Calculated properties

Boltzmann equation in r2SCAN+U run on CoMn2O4 (I41/amd) (remark: without scattering by spins) finished: lattice thermal conductivity anisotropy κ_max/κ_min at 300 K (r2SCAN+U, BTE) = 1.62, lattice thermal conductivity along the least conductive direction at 300 K (BTE, r2SCAN+U) = 13.91 W/(m K), r2SCAN+U direction-averaged lattice thermal conductivity κL at 300 K = 19.65 W/(m K)